Calculated properties

At the r²SCAN+rVV10 level, a slab model of the tetragonal ZrO₂ (100) surface (P42/nmc, free-standing, 8 cation layers) (indexed with a = 3.6 Å, b = 3.6 Å, c = 5.2 Å, clean slab biaxially strained by +1.5%) (remark: not checked against measurements; it may have no barrier to the lower form; only metastable; the k-mesh can miss a band edge) shows a mean electron affinity χ of the two faces, referenced to the bulk conduction band minimum of 2.43 eV.

At the r²SCAN+rVV10 level, a slab model of the orthorhombic Pca21 HfO₂ (101) surface (free-standing, 4 cation layers) (polarization along the c axis, (1×2) surface cell, 1 O²⁻ added to the positive side and 1 removed from the negative side per 73 Å²) (remark: not checked against measurements; it may have no barrier to the lower form; only metastable; the k-mesh can miss a band edge) shows an electron affinity of the P+ face measured from the bulk EC of 2.11 eV and an electron affinity from the bulk CBM at the negative polar surface of 2.13 eV.

At the one-shot HSE06 on r²SCAN+rVV10 orbitals and geometries level, a slab model of the orthorhombic Pca21 Hf₀.₅Zr₀.₅O₂ (110) surface (free-standing, 8 cation layers) (polar axis [001], Hf planes alternating with Zr planes, O → 2 Cl substitution at a coverage of 1 per 37 Å² on each surface) (remark: not checked against measurements; the k-mesh can miss a band edge) shows a mean electron affinity χ of the two faces, referenced to the bulk conduction band minimum of 3.80 eV.